Th2ScGa2 (1 0 0) (space group P4/mbm)
functional: DFT (r2SCAN)
specific surface energy: 1.46 J m⁻²

Na6ZnZr3Si2O8(PO4)4 (space group P1), (100) surface
functional: r2SCAN+rVV10
specific surface energy: 0.95 J m⁻²

ordered Mg0.2Hg0.8O (1 1 8) (space group I-4m2)
functional: r2SCAN+rVV10
specific surface energy: 0.65 J m⁻²

CsCl-type YAg (2 1 1)
functional: DFT (r2SCAN)
specific surface energy: 1.18 J m⁻²

Ti3Fe2Si3 (11-20) (space group P6_3/mcm)
functional: DFT (r2SCAN)
specific surface energy: 2.24 J m⁻²

RbLiMoO4 (2 0 1) (space group Cc)
functional: r2SCAN+rVV10
specific surface energy: 0.50 J m⁻²

η-Ti3Zn3O (2 1 1)
functional: r2SCAN+rVV10
specific surface energy: 2.11 J m⁻²

BaRh2P2 (space group I4/mmm), (103) surface
functional: DFT (r2SCAN)
specific surface energy: 0.80 J m⁻²

Ca8Ta11AsO38 (1 0 0) (space group P2)
functional: DFT (r2SCAN)
specific surface energy: 0.99 J m⁻²

β-MgAgSb (1 1 0) (space group P4/nmm)
functional: DFT (r2SCAN)
specific surface energy: 0.53 J m⁻²

delta3-MoN (30-31)
functional: DFT (r2SCAN)
specific surface energy: 2.47 J m⁻²

Sc4CoGe8 (1 1 2) (space group Pmm2), non-spin-polarized
functional: DFT-PBEsol
specific surface energy: 1.20 J m⁻²

Hf5NiSn3 (10-10) (space group P6_3/mcm), non-spin-polarized
functional: DFT-PBEsol
specific surface energy: 1.46 J m⁻²

zinc-blende GaBi (3 3 1)
functional: RPBE
specific surface energy: 0.30 J m⁻²

Hf2ZrAlN (0 1 1) (space group Cmcm)
functional: DFT (r2SCAN)
specific surface energy: 2.08 J m⁻²

Ti4MoTe4 (space group I4/m), (210) surface
functional: DFT-PBEsol
specific surface energy: 0.57 J m⁻²